| formula | symmetry | theory | computed bandgap [eV] |
|---|---|---|---|
| orthorhombic TaCu2NaSe4 | Ama2 | r2SCANh | 2.4 |